| Crystal | Space group | Case | Functional | Result |
|---|---|---|---|---|
| V2Re7 | P-3m1 | ε_biax = -2.4% in the (0001) plane, all other strains zero | DFT (PBEsol) | density of states within about 0.2 eV of the Fermi level 0.757 states/eV per atom; energy relative to the unstrained cell 44.17 meV/atom; mean in-plane stress, positive in tension -22.07 GPa |
| C54 TiSi2 | - | [100], [001] shear strain component = +1.5% | DFT (PBEsol) | density of states within about 0.2 eV of the Fermi level 0.366 states/eV per atom; energy relative to the unstrained cell 1.168 meV/atom; shear stress 1.760 GPa |